- amorphous Ga-Zn oxide (Ga:Zn = 2:1), O atom (bonded to 1 Ga and 3 Zn; 3.85 Å from the defect) at interstitial H (charge -1; as a hydroxyl; nearest metals Zn at 2.6 Å, Zn at 2.6 Å, Zn at 2.6 Å, Zn at 2.7 Å and Zn at 2.7 Å): r²SCAN (remark: not checked against measurements; a learned potential made the glass; metals trap two of the electrons, and in HSE06 such forms are almost never as stable as charge +1; includes a lasting rearrangement of the glass; without the cell's charged background, about 0.2 eV higher per unit of positive charge; with the core hole its sign may differ) initial-state O 1s core-level binding energy shift relative to the O average in the defect-free film -0.44 eV, initial-state chemical shift of the O 1s XPS binding energy from the same atom's defect-free value -0.16 eV
- NH2/NH-terminated β-Si3N4(0001) (6.0 NH2/nm², 6.0 NH/nm²), etch step (*N)2(*NH)SiF + H2O(g) → (*N)2SiF(OH)···*NH2 (H2O adding across the Si-N back bond (to *NH); biaxially strained by -4%), 1.38 nm² supercell: HSE06-D3(BJ)//r2SCAN+rVV10 with a ωB97M-V cluster correction (remark: r2SCAN+rVV10 missed its lab check on barriers) forward barrier from the adsorbed state 2.04 eV, E_TS (relative to separated reactants) 1.62 eV, reverse barrier height 0.86 eV